DFT results

Crystal	Symmetry	Method	Result
Sc2O2Se	P63/mmc	DFT-r2SCAN	average second-order on-site IFC of Sc atoms 202 N/m; average second-order on-site IFC of O atoms 179 N/m; average second-order on-site IFC of Se atoms 135 N/m
β-lead(IV) oxide	-	DFT-r2SCAN	average second-order on-site IFC of Pb atoms 292 N/m; average second-order on-site IFC of O atoms 162 N/m
strontium metavanadate	Pnma	DFT-r2SCAN	average second-order on-site IFC of Sr atoms 103 N/m; average second-order on-site IFC of V atoms 647 N/m; average second-order on-site IFC of O atoms 249 N/m
K2HgO2	I4/mmm	DFT-r2SCAN	average second-order on-site IFC of K atoms 44 N/m; average second-order on-site IFC of Hg atoms 253 N/m; average second-order on-site IFC of O atoms 145 N/m